Calculated properties

Li7Ge2 (Cmmm), holes by HSE06+SOC → thermopower at 600 K for a doping level of 1e+18 cm⁻³ -6 uV/K, thermopower at 600 K for a doping level of 1e+19 cm⁻³ -6 uV/K, thermopower at 600 K for a doping level of 1e+20 cm⁻³ -7 uV/K, thermopower at 600 K for a doping level of 1e+21 cm⁻³ -10 uV/K
SrTe3O8 (P42/m), holes in the valence band by r2SCAN+SOC → thermopower at 600 K for a doping level of 1e+18 cm⁻³ 711 uV/K, thermopower at 600 K for a doping level of 1e+19 cm⁻³ 513 uV/K, thermopower at 600 K for a doping level of 1e+20 cm⁻³ 315 uV/K, thermopower at 600 K for a doping level of 1e+21 cm⁻³ 126 uV/K
Al3O7P (R3m), conduction-band electrons by r2SCAN+SOC → thermopower at 600 K for a doping level of 1e+18 cm⁻³ -477 uV/K, thermopower at 600 K for a doping level of 1e+19 cm⁻³ -282 uV/K, thermopower at 600 K for a doping level of 1e+20 cm⁻³ -112 uV/K
Ga4BiAs3 (Amm2), electrons by HSE06+SOC → thermopower at 600 K for a doping level of 1e+18 cm⁻³ -10 uV/K, thermopower at 600 K for a doping level of 1e+19 cm⁻³ -100 uV/K, thermopower at 600 K for a doping level of 1e+20 cm⁻³ -79 uV/K
TlC3H2S (P-1), conduction-band electrons by r2SCAN+SOC → thermopower at 600 K for a doping level of 1e+18 cm⁻³ -616 uV/K, thermopower at 600 K for a doping level of 1e+19 cm⁻³ -420 uV/K, thermopower at 600 K for a doping level of 1e+20 cm⁻³ -241 uV/K, thermopower at 600 K for a doping level of 1e+21 cm⁻³ -97 uV/K
C2H3AgN4 (C2/c), conduction-band electrons by HSE06+SOC → thermopower at 600 K for a doping level of 1e+18 cm⁻³ -647 uV/K, thermopower at 600 K for a doping level of 1e+19 cm⁻³ -449 uV/K, thermopower at 600 K for a doping level of 1e+20 cm⁻³ -255 uV/K, thermopower at 600 K for a doping level of 1e+21 cm⁻³ -85 uV/K
CoHfP (Pnma), holes in the valence band by r2SCAN+SOC (remark: The undoped crystal's own electrons and holes change the coefficient by 10 μV/K or more up to 10²¹ per cm³ at 300 K, up to 10²¹ at 600 K and up to 10²¹ at 900 K, and the second set's often at heavier doping and lower temperature too. Those values, of which some even have their sign reversed, hang on the overlap, and on giving electrons and holes the same relaxation time. r2SCAN can close a real gap. HSE06 gives these bands no gap) → thermopower at 600 K for a doping level of 1e+18 cm⁻³ -34 uV/K, thermopower at 600 K for a doping level of 1e+19 cm⁻³ -33 uV/K, thermopower at 600 K for a doping level of 1e+20 cm⁻³ -25 uV/K, thermopower at 600 K for a doping level of 1e+21 cm⁻³ 44 uV/K
NaBa4CuO10C2 (I-42m), holes in the valence band by HSE06+SOC → thermopower at 600 K for a doping level of 1e+18 cm⁻³ 688 uV/K, thermopower at 600 K for a doping level of 1e+19 cm⁻³ 490 uV/K, thermopower at 600 K for a doping level of 1e+20 cm⁻³ 292 uV/K, thermopower at 600 K for a doping level of 1e+21 cm⁻³ 105 uV/K
CrLi2O4 (R-3), conduction-band electrons by r2SCAN+SOC (remark: The electrons are so heavy that they may hop rather than move in bands, which the calculation assumes) → thermopower at 600 K for a doping level of 1e+18 cm⁻³ -863 uV/K, thermopower at 600 K for a doping level of 1e+19 cm⁻³ -664 uV/K, thermopower at 600 K for a doping level of 1e+20 cm⁻³ -466 uV/K, thermopower at 600 K for a doping level of 1e+21 cm⁻³ -267 uV/K
LaLuO3 (Pnma), electrons by r2SCAN+SOC → thermopower at 600 K for a doping level of 1e+18 cm⁻³ -751 uV/K, thermopower at 600 K for a doping level of 1e+19 cm⁻³ -553 uV/K, thermopower at 600 K for a doping level of 1e+20 cm⁻³ -356 uV/K, thermopower at 600 K for a doping level of 1e+21 cm⁻³ -173 uV/K
strontianite (SrCO3), holes in the valence band by r2SCAN+SOC → thermopower at 600 K for a doping level of 1e+18 cm⁻³ 773 uV/K, thermopower at 600 K for a doping level of 1e+19 cm⁻³ 574 uV/K, thermopower at 600 K for a doping level of 1e+20 cm⁻³ 376 uV/K, thermopower at 600 K for a doping level of 1e+21 cm⁻³ 181 uV/K
PdMgF6 (R-3), conduction-band electrons by HSE06+SOC (remark: The electrons are so heavy that they may hop rather than move in bands, which the calculation assumes) → thermopower at 600 K for a doping level of 1e+18 cm⁻³ -842 uV/K, thermopower at 600 K for a doping level of 1e+19 cm⁻³ -644 uV/K, thermopower at 600 K for a doping level of 1e+20 cm⁻³ -446 uV/K, thermopower at 600 K for a doping level of 1e+21 cm⁻³ -247 uV/K
olivine-type InLiSiO4, holes in the valence band by r2SCAN+SOC → thermopower at 600 K for a doping level of 1e+18 cm⁻³ 809 uV/K, thermopower at 600 K for a doping level of 1e+19 cm⁻³ 611 uV/K, thermopower at 600 K for a doping level of 1e+20 cm⁻³ 412 uV/K, thermopower at 600 K for a doping level of 1e+21 cm⁻³ 216 uV/K
TaIrSr2O6 (C2/m), conduction-band electrons by HSE06+SOC → thermopower at 600 K for a doping level of 1e+18 cm⁻³ -670 uV/K, thermopower at 600 K for a doping level of 1e+19 cm⁻³ -472 uV/K, thermopower at 600 K for a doping level of 1e+20 cm⁻³ -276 uV/K, thermopower at 600 K for a doping level of 1e+21 cm⁻³ -100 uV/K
ZnSO4·H2O (C2/c), holes by r2SCAN+SOC → thermopower at 600 K for a doping level of 1e+18 cm⁻³ 732 uV/K, thermopower at 600 K for a doping level of 1e+19 cm⁻³ 533 uV/K, thermopower at 600 K for a doping level of 1e+20 cm⁻³ 337 uV/K, thermopower at 600 K for a doping level of 1e+21 cm⁻³ 155 uV/K
K2NiF4-type Ca2GeO4 (I4/mmm), holes in the valence band by r2SCAN+SOC → thermopower at 600 K for a doping level of 1e+18 cm⁻³ 721 uV/K, thermopower at 600 K for a doping level of 1e+19 cm⁻³ 523 uV/K, thermopower at 600 K for a doping level of 1e+20 cm⁻³ 327 uV/K, thermopower at 600 K for a doping level of 1e+21 cm⁻³ 146 uV/K
GeOF2 (Pnna), holes in the valence band by r2SCAN+SOC (remark: The holes are so heavy that they may hop rather than move in bands, which the calculation assumes) → thermopower at 600 K for a doping level of 1e+18 cm⁻³ 882 uV/K, thermopower at 600 K for a doping level of 1e+19 cm⁻³ 684 uV/K, thermopower at 600 K for a doping level of 1e+20 cm⁻³ 485 uV/K, thermopower at 600 K for a doping level of 1e+21 cm⁻³ 286 uV/K
Cu4SnP10 (R3m), holes by r2SCAN+SOC (remark: The undoped crystal's own electrons and holes change the coefficient by 10 μV/K or more up to 10¹⁸ per cm³ at 600 K and up to 10¹⁹ at 900 K, and the second set's often at heavier doping and lower temperature too. Those values, of which some even have their sign reversed, hang on the gap, and on giving electrons and holes the same relaxation time. r2SCAN usually makes a gap too narrow. HSE06 gives these bands a gap of 1.04 eV) → thermopower at 600 K for a doping level of 1e+18 cm⁻³ 641 uV/K, thermopower at 600 K for a doping level of 1e+19 cm⁻³ 496 uV/K, thermopower at 600 K for a doping level of 1e+20 cm⁻³ 314 uV/K, thermopower at 600 K for a doping level of 1e+21 cm⁻³ 147 uV/K
AuCl (I41/amd), holes in the valence band by r2SCAN+SOC → thermopower at 600 K for a doping level of 1e+18 cm⁻³ 543 uV/K, thermopower at 600 K for a doping level of 1e+19 cm⁻³ 347 uV/K, thermopower at 600 K for a doping level of 1e+20 cm⁻³ 172 uV/K, thermopower at 600 K for a doping level of 1e+21 cm⁻³ 69 uV/K
SnAu2Cs2S4 (Fddd), conduction-band electrons by HSE06+SOC → thermopower at 600 K for a doping level of 1e+18 cm⁻³ -472 uV/K, thermopower at 600 K for a doping level of 1e+19 cm⁻³ -279 uV/K, thermopower at 600 K for a doping level of 1e+20 cm⁻³ -122 uV/K, thermopower at 600 K for a doping level of 1e+21 cm⁻³ -53 uV/K
glaserite-type V2ScK3O8, conduction-band electrons by HSE06+SOC → thermopower at 600 K for a doping level of 1e+18 cm⁻³ -703 uV/K, thermopower at 600 K for a doping level of 1e+19 cm⁻³ -505 uV/K, thermopower at 600 K for a doping level of 1e+20 cm⁻³ -309 uV/K, thermopower at 600 K for a doping level of 1e+21 cm⁻³ -132 uV/K
Ag2B2SeS3 (C2), conduction-band electrons by HSE06+SOC → thermopower at 600 K for a doping level of 1e+18 cm⁻³ -457 uV/K, thermopower at 600 K for a doping level of 1e+19 cm⁻³ -264 uV/K, thermopower at 600 K for a doping level of 1e+20 cm⁻³ -105 uV/K
Pd4TiZr2Sb4 (I-42m), conduction-band electrons by HSE06+SOC → thermopower at 600 K for a doping level of 1e+18 cm⁻³ -629 uV/K, thermopower at 600 K for a doping level of 1e+19 cm⁻³ -438 uV/K, thermopower at 600 K for a doping level of 1e+20 cm⁻³ -258 uV/K, thermopower at 600 K for a doping level of 1e+21 cm⁻³ -118 uV/K
BaLaAlO4 (P212121), electrons by r2SCAN+SOC → thermopower at 600 K for a doping level of 1e+18 cm⁻³ -728 uV/K, thermopower at 600 K for a doping level of 1e+19 cm⁻³ -530 uV/K, thermopower at 600 K for a doping level of 1e+20 cm⁻³ -333 uV/K, thermopower at 600 K for a doping level of 1e+21 cm⁻³ -152 uV/K